DFT results

Tb$_{2}$Cu$_{2}$In intermetallic (P4/mbm, no. 127), (2 0 1) slab by learned potential, on a structure that it relaxed and DFT didn't => H adsorption energy from a machine-learned potential (structure relaxed with the same potential) -0.76 eV, MLIP adsorption energy of CH$_{3}$ (MLIP-relaxed structure) 0.08 eV, ΔE$_{ads}$(H) − ΔE$_{ads}$(CH$_{3}$) (MLIP energies, MLIP-relaxed geometry) -0.84 eV
L21 Ni$_{2}$ZnGe, (1 1 0) slab by PET-MAD, on a structure that it relaxed and DFT didn't => H adsorption energy from a machine-learned potential (structure relaxed with the same potential) -0.55 eV, MLIP adsorption energy of CH$_{3}$ (MLIP-relaxed structure) 0.74 eV, ΔE$_{ads}$(H) − ΔE$_{ads}$(CH$_{3}$) (MLIP energies, MLIP-relaxed geometry) -1.29 eV
MgRhP (Pnma), (112) surface by PET-MAD, on a structure that it relaxed and DFT didn't => H adsorption energy from a machine-learned potential (structure relaxed with the same potential) -0.48 eV, MLIP adsorption energy of CO (MLIP-relaxed structure) -1.46 eV, ΔE$_{ads}$(H) − ΔE$_{ads}$(CO) (MLIP energies, MLIP-relaxed geometry) 0.97 eV
PaAu$_{2}$Sn intermetallic (Fm-3m, no. 225), (1 1 0) slab by PET-MAD, on a structure that it relaxed and DFT didn't => H adsorption energy from a machine-learned potential (structure relaxed with the same potential) -0.12 eV
Re$_{2}$Os$_{2}$Ir intermetallic (R-3m, no. 166), (0001) slab by PET-MAD, on a structure that it relaxed and DFT didn't => H adsorption energy from a machine-learned potential (structure relaxed with the same potential) -0.48 eV, N adsorption energy from a machine-learned potential (structure relaxed with the same potential) -0.79 eV, adsorption energy of H relative to that of N from a machine-learned potential (structures relaxed with the same potential) 0.30 eV
D022-TiGa$_{3}$, (1 1 2) slab by learned potential, on a structure that it relaxed and DFT didn't => H adsorption energy from a machine-learned potential (structure relaxed with the same potential) -0.13 eV, O adsorption energy from a machine-learned potential (structure relaxed with the same potential) -0.79 eV, adsorption energy of H relative to that of O from a machine-learned potential (structures relaxed with the same potential) 0.67 eV
LaNiGa2 (Cmcm), (131) surface by learned potential, on a structure that it relaxed and DFT didn't => H adsorption energy from a machine-learned potential (structure relaxed with the same potential) -0.55 eV, N adsorption energy from a machine-learned potential (structure relaxed with the same potential) -0.89 eV, adsorption energy of H relative to that of N from a machine-learned potential (structures relaxed with the same potential) 0.34 eV
Pd$_{5}$CdP (palladium cadmium phosphide) (P4/mmm, no. 123), (0 0 1) slab by learned potential, on a structure that it relaxed and DFT didn't => H adsorption energy from a machine-learned potential (structure relaxed with the same potential) -0.38 eV
NiV$_{2}$S$_{4}$ (nickel vanadium sulfide) (C2/m, no. 12), (1 1 -2) slab by learned potential, on a structure that it relaxed and DFT didn't => H adsorption energy from a machine-learned potential (structure relaxed with the same potential) -0.08 eV, MLIP adsorption energy of OH (MLIP-relaxed structure) -0.08 eV, ΔE$_{ads}$(H) − ΔE$_{ads}$(OH) (MLIP energies, MLIP-relaxed geometry) 0.00 eV
ZrNi$_{2}$P$_{2}$ (zirconium nickel phosphide) (P-3m1, no. 164), (0001) slab by learned potential, on a structure that it relaxed and DFT didn't => H adsorption energy from a machine-learned potential (structure relaxed with the same potential) 0.19 eV, MLIP adsorption energy of OH (MLIP-relaxed structure) 0.57 eV, ΔE$_{ads}$(H) − ΔE$_{ads}$(OH) (MLIP energies, MLIP-relaxed geometry) -0.39 eV
half-Heusler MgCuSn, (1 1 1) slab by learned potential, on a structure that it relaxed and DFT didn't => H adsorption energy from a machine-learned potential (structure relaxed with the same potential) -0.31 eV
PtGa$_{3}$ intermetallic (Cmcm, no. 63), (1 1 2) slab by learned potential, on a structure that it relaxed and DFT didn't => H adsorption energy from a machine-learned potential (structure relaxed with the same potential) -0.10 eV, O adsorption energy from a machine-learned potential (structure relaxed with the same potential) -0.63 eV, adsorption energy of H relative to that of O from a machine-learned potential (structures relaxed with the same potential) 0.53 eV
Re$_{2}$Si (rhenium silicide) (I4/mmm, no. 139), (0 0 1) slab by PET-MAD, on a structure that it relaxed and DFT didn't => H adsorption energy from a machine-learned potential (structure relaxed with the same potential) -0.35 eV, N adsorption energy from a machine-learned potential (structure relaxed with the same potential) -0.11 eV, adsorption energy of H relative to that of N from a machine-learned potential (structures relaxed with the same potential) -0.24 eV
Y$_{3}$Cu$_{4}$Sn$_{4}$ intermetallic (Immm, no. 71), (1 2 1) slab by PET-MAD, on a structure that it relaxed and DFT didn't => H adsorption energy from a machine-learned potential (structure relaxed with the same potential) -0.52 eV
L12 Pt3Sn (Pm-3m), (111) surface by PET-MAD, on a structure that it relaxed and DFT didn't => H adsorption energy from a machine-learned potential (structure relaxed with the same potential) -0.46 eV, S adsorption energy from a machine-learned potential (structure relaxed with the same potential) -1.21 eV, adsorption energy of H relative to that of S from a machine-learned potential (structures relaxed with the same potential) 0.75 eV